Task: estimate the PBE+D3(BJ) result for Pt2SSe3 (space group Pm, #6).
Answer: D(E) averaged from about 0.4 eV below to about 0.4 eV above EF 0.232 states/eV per atom

Q: What does AM05 give for Ta3VO10 (tantalum vanadium oxide) (space group Amm2, #38) (remark: doubtful)?
A: The CBM effective mass is 1.27 m_e.